Calculations on Y3Mg2Zn [P4/mmm] with r²SCAN yield a ρλ along the worst axis of 22.3 ×10⁻¹⁶ Ω m² and a current spin polarisation P of 17 %. With r²SCAN, we obtain for BiGeF7 [P21] a bulk modulus of 42 GPa.